Simulation summary

When the neutral point defect Va_Se (next to 1 Hf and 2 Ti) in a sheet of VTiHfSe6 (27-atom cell) is calculated with r2SCAN meta-GGA, the work function is 5.61 eV. When Rh2Ru(11-20) surface (P-3m1) (4.0 Å film) is calculated with HSE06 hybrid DFT, the work function is 4.09 eV. When GaFeMn2(110) surface (Fm-3m) (6.1 Å film) is calculated with DFT (PBEsol), the work function is 4.65 eV. We ran r2SCAN meta-GGA on the (110) surface of TiMoN (I41md) (5.9 Å film) and found that its mean distance to the nearest neighbour is 1.976 Å, its distance between the film's outermost nuclei is 4.521 Å and its shortest distance between two atoms is 1.867 Å. We ran DFT (PBEsol) on Cd5S3SeTe (Imm2) (remark: without LO-TO splitting) and found that its highest zone-center phonon is 269 cm-1. We ran DD-r2SCANH on Pd2ZrO6 (P-31m) and found that its calculated widest gap near the Fermi level is 2.524 eV and its calculated gap between filled and empty levels is 2.524 eV. We ran r2SCAN meta-GGA on the point defect Br_S (3-fold site) in lacunar spinel GaTi4S8 (12.5% Br) and found that its lattice constant a is 9.993 Å, its mean distance from the doped site to its 3 nearest neighbours is 2.571 Å and its change in volume per atom is 0.722 %. We ran DFT-LDA on a neutral Cr vacancy in a sheet of LiCrBr4 (36-atom cell) and found that its net spin moment of the cell is 12 μB and its largest spin moment on one atom is 2.892 μB.